First-principles data

Within r2SCAN+rVV10, C2H18F6N8O2Si [P-1, no. 2] is found to have an elastic constant (C44) of 5.7 GPa, an elastic constant (C55) of 15.0 GPa, an elastic constant (C66) of 3.1 GPa, an elastic constant (C14) of -5.1 GPa, an elastic constant (C15) of -1.4 GPa and an elastic constant (C16) of -3.4 GPa.

Within DFT-r2SCAN, AuPtZnZr [F-43m, no. 216] is found to have a unscreened plasma energy of free electrons of 5.89 eV, a lowest plasmon of 13.05 eV, a plasmonic quality −ε1/ε2 at 633 nm of 0.20, a sunlight absorbed by an opaque piece of 37 %, a daylight through a 10 nm film of 41 % and a mean interband ε2 from 800 to 2500 nm of 36.

AlNpO6Rh [P4_2nm, no. 102] was studied in DFT-r2SCAN, where its magnetic moment equals 0.00 μB per atom.

In2Pd5Pt2 [C2/m, no. 12] was studied in DFT-r2SCAN, where its plasma frequency equals 5.32 eV, its rms Fermi velocity equals 6.15 ×10⁵ m/s, its resistivity times mean free path equals 11.3 ×10⁻¹⁶ Ω m², its lowest plasma frequency equals 4.49 eV, its highest plasma frequency equals 5.76 eV and its resistivity times mean free path along best axis equals 9.85 ×10⁻¹⁶ Ω m².